According to r2SCAN+rVV10, the band of the Mo-O stretch of O bonded to Mo and Si (mixed with the Si-O stretch of O bonded to Mo and Si; one mode per cell) at the reacting site after the step O-MoCl4* + SiH4 → O-MoHCl3* + SiH3Cl (earlier: MoCl5 binds at O-H and loses Cl as HCl) on α-cristobalite SiO2(101) with 4.9 single silanols per nm² (1.6 nm² cell) (remark: not checked against measurements; noisy force constants; the product may have lower forms) has an IR intensity per cell with the field normal to the surface of 490 km/mol.